Calculated properties

Task: estimate the DFT-r2SCAN result for AgAsO3 [C2/c].
Answer: ΔHf -0.95 eV per atom

Q: What does r2SCAN+rVV10 give for ordered GeSe0.875S0.125 [P-1]?
A: The E_exf per unit area is 29.7 meV/Å².

Task: estimate the r2SCAN+rVV10 result for NaSc3Se4 [P63/mmc].
Answer: K0 64 GPa

Task: estimate the DFT-HSE06 result for HgGeS [P21/m].
Answer: theoretical minimum direct band gap 1.57 eV and theoretical SOC-corrected band gap 0.42 eV

Q: What does DFT-r2SCAN give for ordered Cd0.5Zn0.5O [R-3m]?
A: The rigidity modulus is 54 GPa and the modulus of elasticity in tension is 147 GPa.

Q: What does DFT-r2SCAN give for Y2ScIn [Cmcm]?
A: The theoretical E_gap is 0.00 eV.

Task: estimate the DFT-r2SCAN result for V6CrGa [I4/mmm].
Answer: volume per atom 13.0 A^3/atom

Task: estimate the DFT-r2SCAN result for ordered Hg0.2Cd0.8Te [I-4].
Answer: rigidity modulus 14 GPa and modulus of elasticity in tension 38 GPa